wurtzite GaN (P63mc), Mn on Ga's site next to Sc on Ga's site, charge +2, spin 1, about Cs symmetry, nucleus: Ga with 4 N at 1.92 to 2.04 Å, 3.18 Å from the atom with the most spin, mean of 2 alike | PBEsol on HSE06 geometries | nuclear quadrupole coupling constant (NQCC) of gallium-69 29.7 MHz | spin density integrated over the atom's Voronoi cell 0.010 electrons